Computed values

Te2GeO6 (P21/c), (010) surface, 6.9 Å film by PBEsol → mean distance to the nearest neighbour 1.907 Å, distance between the film's outermost nuclei 4.894 Å, shortest distance between two atoms 1.829 Å
LuSc2F9 (lutetium scandium fluoride) (Cmmm), neutral Lu_i, 24-atom host supercell, chemical potentials taken from the elemental phases by PBEsol (remark: doubtful) → formation energy 2.16 eV
PdTe2 (palladium telluride), film with its surfaces parallel to the (10-10) planes, ca. 10 Å thick by PBE → work function 4.70 eV
CdBe4S3Se2 (R3m), (11-20) surface, 7.2 Å film by HSE06 → computed band gap 3.74 eV